{"formula": "NaCl-type MgSe", "xc": "RPBE+D3+SOC", "atomic volume [Å³/atom]": 20.5}
{"formula": "In1 Na1", "sg": "Fd-3m, cubic", "xc": "PBEsol", "elastic constant C44 [GPa]": 21.30, "Voigt-Reuss-Hill Poisson ratio ν_VRH": 0.285, "longitudinal acoustic velocity (polycrystalline average) [km s⁻¹]": 3.053, "speed of sound (shear waves, polycrystal) [km s⁻¹]": 1.675, "θ_D^el [K]": 191.6}